Ba2YPd3Sb4 (P-4m2)
functional: r2SCAN+rVV10
ρ × λ (worst axis): 116 ×10⁻¹⁶ Ω m²

La$_3$Pt$_4$Ga$_2$ (C2/m)
functional: r²SCAN
ρ × λ (worst axis): 29.6 ×10⁻¹⁶ Ω m²

Y$_7$Pd$_3$ (P6$_3$mc)
functional: r²SCAN
ρ × λ (worst axis): 42.0 ×10⁻¹⁶ Ω m²
transport spin polarisation: 21 %

Zr$_2$NiPd$_3$Al$_2$ (P3m1)
functional: r²SCAN
ρ × λ (worst axis): 16.7 ×10⁻¹⁶ Ω m²

FeCr$_3$(PO$_4$)$_6$ (P1)
functional: r2SCAN+U
ρ × λ (worst axis): 473 ×10⁻¹⁶ Ω m²
transport spin polarisation: 100 %

ZrTi$_3$As$_2$ (I4mm)
functional: r²SCAN
ρ × λ (worst axis): 44.3 ×10⁻¹⁶ Ω m²

CoZn (Pmma)
functional: r²SCAN
ρ × λ (worst axis): 18.7 ×10⁻¹⁶ Ω m²

NiRh$_4$Zn$_2$Sn (P4/mmm)
functional: r²SCAN
ρ × λ (worst axis): 27.4 ×10⁻¹⁶ Ω m²
transport spin polarisation: 51 %